## initially bare Ir(111), after adsorbing 1.3 I per nm², 0.76 nm² cell
r2SCAN+rVV10 results
remark: from a provisional projection
⟨ICOHP⟩ of intact Ir–Ir back bonds, before modification, surface Ir sites taking up 1 added I: -1.53 eV
mean ICOHP per intact Ir–Ir back bond in the modified surface, surface Ir carrying 1 added I: -1.44 eV